Simulation summary

Calculations on a surface Hf atom (bonded to 6 O, and to O of the adsorbate; 1.8 Å below the adsorbate-free surface's top heavy atom) beside intact adsorbed COS on hydroxylated monoclinic HfO2(-111), with 2.3 terminal OH and 2.3 bridging OH per nm² (coverage 0.76 per nm²) with r2SCAN+rVV10 (remark: at best metastable, as a reacted form is lower) yield a smallest bonded Hf–O distance of 2.03 Å, a largest bonded Hf–O distance of 2.39 Å and a r(Hf_surf–O_ads) of 2.27 Å.